First-principles data

Formula; Symmetry; System; Method; Enthalpy of formation [eV/atom]; expt.
ErH2(BH4); P21/c; spin polarisation off; r2SCAN+rVV10; -0.41; -
SO; I4; -; r2SCAN+rVV10; -0.77; -
nickel iron aluminum sulfide (NiFeAl2S5); C2; -; r2SCAN+rVV10; -0.87; -
W3GeSi5; P-4m2; -; r2SCAN; -0.22; -
cadmium nickel oxide (CdNiO2); Fd-3m; -; r2SCAN+U; -1.21; -
barium magnesium oxide (BaMg3O4); Pmn21; -; r2SCAN; -2.88; -
Ti6W7S26; Cm; no spin; r2SCAN+rVV10; -1.15; -
potassium vanadium telluride (KV3Te3); P21/m; spin polarisation off; r2SCAN+rVV10; -0.64; -
iron scandium molybdenum oxide (FeScMoO4); Imma; -; r2SCAN+U; -2.50; -
copper cobalt gold selenide (CuCoAuSe3); P21/c; spin polarisation off; r2SCAN+rVV10; -0.18; -
CaBi2SiO6; P21/c; -; r2SCAN+rVV10; -2.33; -
hafnium vanadium oxide (HfV2O5); P21/c; -; r2SCAN+U+rVV10; -3.01; -
Na4MoSe5; P-1; -; r2SCAN; -0.94; -
Ga2GeO5; C2/m; -; r2SCAN; -1.96; -
ZnGeSb2; P-4m2; -; r2SCAN; -0.04; -
NbVSe4; P63/mmc; -; r2SCAN+rVV10; -0.92; -
lead tin telluride (PbSnTe2); Fd-3m; -; r2SCAN+rVV10; -0.38; -
sodium ruthenium hydride (Na4RuH6); R-3c; spin polarisation off; r2SCAN+rVV10; -0.35; -
tantalum oxide (Ta2O5); I41/amd; -; r2SCAN+rVV10; -3.11; Ta2O5 (phase not stated): formation enthalpy -2090 kJ/mol, or -3.09 eV/atom (298 K)
BeMoSiO6; P1; -; r2SCAN; -2.49; -
YTi15O24; Cm; -; r2SCAN+U; -3.16; -
manganese iron nitride (MnFeN2); P-4m2; -; PBEsol; -0.34; -
bilayer Ruddlesden-Popper Sr3Mo2O7; -; -; r2SCAN+rVV10; -2.76; -
molybdenum silicide (Mo5Si2); C2/c; -; r2SCAN; -0.31; -